compound, space group, system, functional, remark, result, observed
Ti2N2ICl, "P2_1/m, #11", element: Ti, PBEsol+U+V, -, mean U by linear response 5.66 eV; mean V to the ligands by linear response 0.77 eV; d share of the valence-band top by PBEsol+U+V 14 %, -
La6PdI10, P-3m1, -, hybrid DFT (HSE06), -, calculated band gap 0.00 eV, -
MnN (manganese mononitride), "F-43m, #216", -, DFT (r2SCAN), -, largest atomic moment 2.84 μB; magnetisation 0.00 T; size of the spin polarisation at Fermi level 0.0 %; lead of parallel spins over the best other order -151 meV per magnetic atom, "MnN (θ, tetragonally distorted rocksalt, I4/mmm): ordered moment = 3.3 μB (for Mn, 298 K, neutron powder diffraction)"
Mn6PdAu2, I4/mmm, -, DFT (r2SCAN), -, largest atomic moment 4.00 μB; magnetisation 0.00 T; size of the spin polarisation at Fermi level 0.0 %; lead of parallel spins over the best other order -351 meV per magnetic atom, -
BaEr2CoO5 (barium erbium cobalt oxide), "Immm, #71", -, r²SCAN+U, 4f moments left out, largest atomic moment 2.44 μB; magnetisation 0.00 T; lead of parallel spins over the best other order -62 meV per magnetic atom, -
K2CuAuCl6, C2/m, -, r²SCAN+rVV10, -, volume 24.9 Å³/atom, -
Tl2HfBr6 (thallium hafnium bromide), "Fm-3m, #225", -, r²SCAN+rVV10, -, magnetic moment 0.00 μB/atom, -
As4Te3, "R-3m, #166", -, r²SCAN+rVV10, -, density 6.30 g/cm³; energy above competing phases 51 meV/atom; cohesive energy 2.78 eV/atom; states at Fermi level 0.05 per eV per atom, -
Cs3Pd(CN)3, "P-62m, #189", -, DFT (r2SCAN), -, density 3.48 g/cm³; energy above competing phases 35 meV/atom; cohesive energy 4.73 eV/atom, -
Mn4Ni4PtGa intermetallic, "R-3m, #166", -, DFT (r2SCAN), -, largest atomic moment 3.83 μB; magnetisation 1.74 T; size of the spin polarisation at Fermi level 51 %; lead of parallel spins over the best other order 6 meV per magnetic atom, -
Pt2SnSi, Pmmn, compare: mixture, PBEsol against the same mixture, -, energy in PBEsol above the mixture of its competing phases 33 meV per atom, -
W3Pt intermetallic, "P6_3/mmc, #194", -, DFT (r2SCAN), -, formation energy 0.09 eV/atom, -
Li2BeS2 (lithium beryllium sulfide), "Ibam, #72", -, hybrid DFT (HSE06), -, calculated band gap 5.03 eV, -
LuHfO3F, P-1, -, hybrid DFT (HSE06), -, volume 12.4 Å³/atom, -
PoSeS, R3m, -, r²SCAN+rVV10, -, calculated least direct gap 0.97 eV, -
BaPd2Si2, I4/mmm, -, DFT (r2SCAN), -, magnetic moment 0.00 μB/atom, -
LaCuS2 (lanthanum copper sulfide), "P2_1/c, #14", "(11-1) facet, against: water", "band alignment (HSE06, as a correction to r²SCAN)", -, margin for making hydrogen at pH 7 by HSE06 0.78 eV; margin for making oxygen at pH 7 by HSE06 0.22 eV; limiting margin for splitting neutral water by HSE06 0.22 eV, -
Ba2GdSbO6, Fm-3m, -, DFT (PBE), -, formation energy -2.62 eV/atom, -
LiHf2Mn3P3, Amm2, -, DFT (PBEsol), -, magnetic moment 0.19 μB/atom, -
LaSn intermetallic, "I4/mmm, #139", -, DFT (PBE), -, magnetic moment 0.00 μB/atom, -
Cs2NiVF6 (cesium nickel vanadium fluoride), "Fm-3m, #225", -, DFT (r2SCAN), -, formation energy -2.79 eV/atom, -
NiP2O6 (nickel metaphosphate), "C2, #5", -, DFT (PBE), -, largest atomic moment 1.55 μB; magnetisation 0.00 T; lead of parallel spins over the best other order -4 meV per magnetic atom, -
Ba2HfTiO6 (barium hafnium titanium oxide), "Fm-3m, #225", -, DFT (r2SCAN), -, volume 13.6 Å³/atom, -
W3MoB4 (tungsten molybdenum boride), "Amm2, #38", -, DFT (r2SCAN), -, bulk modulus 351 GPa, -